DFT results

With r2SCAN+rVV10, we obtain for an α-phase In2Se3 monolayer (biaxially strained by +2%, initialized in a polar state and then relaxed, six-coordinate metal layer above the four-coordinate one) (remark: not checked against measurements) an in-plane lattice constant of 4.112 Å, a thickness measured from the bottom atomic plane to the top atomic plane of 6.65 Å, a height of the middle anion above the metals' mean of 0.426 Å, a perpendicular 2D polarization P⊥ (positive from bottom to top) of -11.71 pC/m, an electrostatic potential step ΔV (upper minus lower vacuum) of -1.323 V and a mean in-plane 2D stress (positive if tensile) of 1.94 N/m.